At the r2SCAN+U level, LaMnO6SrTa (Pc, monoclinic) shows a square root of the per-axis mean-square displacement (MSD) of Sr at 0 K of 0.041 Å, a square root of the per-axis mean-square displacement (MSD) of La at 0 K of 0.035 Å, a square root of the per-axis mean-square displacement (MSD) of Mn at 0 K of 0.042 Å, a square root of the per-axis mean-square displacement (MSD) of Ta at 0 K of 0.027 Å and a square root of the per-axis mean-square displacement (MSD) of O at 0 K of 0.059 Å.

According to r2SCAN + spin-orbit coupling, holes in BaSn3Te4 (Cmmm, orthorhombic) (remark: The undoped crystal's own electrons and holes change the coefficient by 10 μV/K or more up to 10¹⁸ per cm³ at 600 K and up to 10¹⁹ at 900 K, and the second set's often at heavier doping and lower temperature too. Those values, of which some even have their sign reversed, hang on the gap, and on giving electrons and holes the same relaxation time. r2SCAN usually makes a gap too narrow. HSE06 gives these bands a gap of 0.41 eV) has a largest ratio of power factor to scattering time at room temperature of 24 ×10¹⁰ W/(m K² s), a largest ratio of power factor to scattering time at 600 K of 52 ×10¹⁰ W/(m K² s) and a largest ratio of power factor to scattering time at 900 K of 67 ×10¹⁰ W/(m K² s).

At the r²SCAN level, MgAl2S4 (Fd-3m) shows a maximum phonon wavenumber of 480 cm^-1, a frequency of the highest longitudinal optical (LO) mode at the Γ point of 480 cm^-1, an average phonon frequency of 270 cm^-1, an equivalent Debye temperature for the first phonon frequency moment of 518 K, a largest gap in the vibrational density of states (VDOS) of 0 cm^-1 and a zero-point vibrational energy of 50.2 meV atom⁻¹.

At the HSE06 + spin-orbit coupling level, holes in AgBiCl2S (Cmcm, orthorhombic) shows a largest ratio of power factor to scattering time at room temperature of 14 ×10¹⁰ W/(m K² s), a largest ratio of power factor to scattering time at 600 K of 31 ×10¹⁰ W/(m K² s) and a largest ratio of power factor to scattering time at 900 K of 44 ×10¹⁰ W/(m K² s).

According to r²SCAN, Hf2N2S (Immm, orthorhombic) (at 600 K) has a median heat-carrier MFP of 25 nm, a median heat-carrier speed of 2.9 km/s and a thermal-conductivity-weighted median phonon lifetime of 8.8 ps.

According to r2SCAN + spin-orbit coupling, holes in Ba3Cl2O5Tb2 (I4/mmm, tetragonal) has a S at carrier concentration 1e+18 cm⁻³ and T = 600 K of 667 μV/K, a S at carrier concentration 1e+19 cm⁻³ and T = 600 K of 469 μV/K, a S at carrier concentration 1e+20 cm⁻³ and T = 600 K of 278 μV/K and a S at carrier concentration 1e+21 cm⁻³ and T = 600 K of 135 μV/K.

According to r²SCAN, F2Mg3O4Si norbergite (at 300 K) has an upper cut-off frequency enclosing 50% of the integrated spectral thermal conductivity κ(ω) for 100 nm grains of 114 cm^-1 and an upper cut-off frequency enclosing 90% of the integrated spectral thermal conductivity κ(ω) for 100 nm grains of 246 cm^-1.

According to r2SCAN+rVV10 and r2SCAN, AgLaSeSrTe2 (Cmcm, orthorhombic) has an αe of 1.49, a polaron binding energy for electrons of 30 meV, an electron effective mass including polaronic renormalisation of 0.91 mₑ, a hole Fröhlich coupling constant of 1.34, an Eb (hole polaron) of 27 meV and a polaron mass for holes of 0.73 mₑ.

According to r²SCAN, Ba3HfO9Sn2 (P-3m1, trigonal) has a F_vib including zero-point energy at 50 K of 54 meV atom⁻¹, a F_vib including zero-point energy at 100 K of 52 meV atom⁻¹, a F_vib including zero-point energy at 200 K of 40 meV atom⁻¹, a F_vib including zero-point energy at 298 K of 19 meV atom⁻¹, a F_vib including zero-point energy at 600 K of -83 meV atom⁻¹ and a F_vib including zero-point energy at 1000 K of -275 meV atom⁻¹.

According to r²SCAN, CaPdP2O7 (Imma) has a square root of the per-axis mean-square displacement (MSD) of Ca at 0 K of 0.051 Å, a square root of the per-axis mean-square displacement (MSD) of Pd at 0 K of 0.035 Å, a square root of the per-axis mean-square displacement (MSD) of P at 0 K of 0.042 Å and a square root of the per-axis mean-square displacement (MSD) of O at 0 K of 0.058 Å.

At the HSE06 level, SbSeI (Pnma) shows a high-frequency dielectric constant ε∞ of 9.41, an index of refraction of 3.07, a birefringence Δn of 0.917, a below-bandgap Fresnel reflectance of 0.258 and an electronic polarizability αe of 16.9 Å³ per formula unit.

According to r2SCAN+U, H2O6P2RbV (Cmc21, orthorhombic) has an atomic volume of 13.2 A^3/atom.

According to r2SCAN+rVV10, W3MoSe2S6 (P3m1) (at 300 K) has a median heat-carrier MFP of 290 nm, a median heat-carrier speed of 2.9 km/s and a thermal-conductivity-weighted median phonon lifetime of 57 ps.

According to r²SCAN, sodium aluminum tungstate (C2/c, monoclinic) (remark: without LO-TO splitting) has a top zone-centre optical mode of 1024 cm^-1.

At the r2SCAN+rVV10 level, AsOSbSr4 (I4mm, tetragonal) shows an rms displacement of O along c at 298 K of 0.123 Å and an rms vibrational amplitude of oxygen in a direction perpendicular to c at 298 K of 0.083 Å.

At the HSE06 + spin-orbit coupling level, electrons in ammonium trifluoroberyllate (P21/c, monoclinic) shows a S at carrier concentration 1e+18 cm⁻³ and T = 900 K of -574 μV/K, a S at carrier concentration 1e+19 cm⁻³ and T = 900 K of -376 μV/K and a S at carrier concentration 1e+20 cm⁻³ and T = 900 K of -188 μV/K.